[transition-state theory on rev-vdW-DF2//r2SCAN+rVV10] bare NiSi(010), in the setting Pnma, whose b is the shortest axis, MoCl5 adsorbed on a full inhibitor layer of butanethiol (bound by BuSH → C4H9S* + H*; 4.4 per nm²), 1.13 nm² cell, gas at 10 Pa (remark: not checked against measurements; each molecule is taken to wait as the bound ion; the adsorbed precursor is ionized, so this holds only at about one per cell; the slab has a lower form; with estimated vibrations): lg θeq for molecular adsorption at 400 °C, with no reactions considered = -4.1
[transition-state theory on rev-vdW-DF2//r2SCAN+rVV10] amorphous MoO3 with 4.1 OH per nm² (a model of molybdenum's native oxide), MoCl5 adsorbed on a full inhibitor layer of acetic acid (bound by AcOH + OH* → C2H3O2* + H2O; 4.1 per nm²), 1.46 nm² cell, gas at 10 Pa (remark: not checked against measurements; a structure isn't fully relaxed; one patch of a glass that a learned potential made; the reference layer relaxed to a lower form; with estimated vibrations): lg θeq for molecular adsorption at 400 °C, with no reactions considered = -7.1
[transition-state theory on HSE06-D3(BJ)//r2SCAN+rVV10] chlorinated m-HfO2(-111) (2.3 terminal Cl/nm², 6.9 bridging Cl/nm²), tetrakis(dimethylamido)hafnium adsorbed, 1.31 nm² cell, gas at 10 Pa (remark: not checked against measurements; includes the strain of a crowded layer): lg θeq for molecular adsorption at 250 °C, with no reactions considered = -7.4
[transition-state theory on optB88-vdW//r2SCAN+rVV10] bare Ru(0001), bis(cyclopentadienyl)cobalt adsorbed on a full inhibitor layer of acetic acid (bound by AcOH → C2H3O2* + ½ H2; 7.6 per nm²), 1.57 nm² cell, gas at 10 Pa (remark: not checked against measurements; with estimated vibrations): lg θeq for molecular adsorption at 250 °C, with no reactions considered = -9.0
[transition-state theory on rev-vdW-DF2//r2SCAN+rVV10] amorphous Al2O3 surface with 7.2 F atoms per nm², HfCl4 adsorbed on a full inhibitor layer of (dimethylamino)trimethylsilane (bound by SiMe3(NMe2) → SiMe3(NMe2)*; 0.9 per nm²), 1.11 nm² cell, gas at 10 Pa (remark: not checked against measurements; one patch of a glass that a learned potential made; the slab has a lower form; with estimated vibrations): lg θeq for molecular adsorption at 250 °C, with no reactions considered = -3.1
[transition-state theory on rev-vdW-DF2//r2SCAN+rVV10] bare Cu(111), HfCl4 adsorbed on a full inhibitor layer of p-toluidine (bound by toluidine → C7H8N* + ½ H2; 4.0 per nm²), 1.48 nm² cell, gas at 10 Pa (remark: not checked against measurements; with estimated vibrations): lg θeq for molecular adsorption at 250 °C, with no reactions considered = -10.5
[transition-state theory on r2SCAN+rVV10] bare TiN(100) surface, dicarbonyl(cyclopentadienyl)(ethyl)ruthenium adsorbed on a full inhibitor layer of acetic acid (bound by AcOH → C2H3O2* + ½ H2; 5.6 per nm²), less one molecule per cell,, 1.78 nm² cell, gas at 10 Pa (remark: not checked against measurements; with estimated vibrations): lg θeq for molecular adsorption at 250 °C, with no reactions considered = -2.9
[transition-state theory on r2SCAN+rVV10] W(110) with a (2×1) overlayer of 0.5 ML O in threefold hollow sites, bis(ethylcyclopentadienyl)ruthenium adsorbed on a full inhibitor layer of aniline (bound by aniline → C6H6N* + ½ H2; 3.5 per nm²), 1.70 nm² cell, gas at 10 Pa (remark: not checked against measurements; with estimated vibrations): lg θeq for molecular adsorption at 250 °C, with no reactions considered = -9.7
[transition-state theory on ωB97M-V//r2SCAN+rVV10] alpha-cristobalite SiO2(101) with a surface Cl concentration of 4.9 atoms nm⁻², bis(ethylbenzene)molybdenum adsorbed, 1.63 nm² cell, gas at 10 Pa (remark: not checked against measurements): lg θeq for molecular adsorption at 250 °C, with no reactions considered = -7.7
[transition-state theory on rev-vdW-DF2//r2SCAN+rVV10] bare Mo(110), bis(cyclopentadienyl)dimethylhafnium adsorbed, 1.12 nm² cell, gas at 10 Pa (remark: this method missed its lab check on desorption; the adsorbed molecule has a nearly broken bond): lg θeq for molecular adsorption at 250 °C, with no reactions considered = 0.0
[transition-state theory on r2SCAN+rVV10] Ge(100) (2×1) reconstructed surface with every dimer atom capped by one H, bis(ethylcyclopentadienyl)ruthenium adsorbed, 1.28 nm² cell, gas at 10 Pa (remark: not checked against measurements): lg θeq for molecular adsorption at 250 °C, with no reactions considered = -7.8
[transition-state theory on optB88-vdW//r2SCAN+rVV10] bare CoSi2(111) slab with a Si-Co-Si top trilayer, HfCl4 adsorbed on a full inhibitor layer of (dimethylamino)trimethylsilane (bound by SiMe3(NMe2) → SiC5H14N* + H*; 2.7 per nm²), 1.10 nm² cell, gas at 10 Pa (remark: not checked against measurements; with estimated vibrations): lg θeq for molecular adsorption at 250 °C, with no reactions considered = -8.7
[transition-state theory on r2SCAN+rVV10] amorphous WO3 with 4.1 OH/nm² (native-oxide model for W) after O-H* + MoO2Br2 → O-MoO2Br* + HBr, H2 adsorbed, 1.46 nm² cell, gas at 10 Pa (remark: not checked against measurements; one patch of a glass that a learned potential made): lg θeq for molecular adsorption at 250 °C, with no reactions considered = -7.3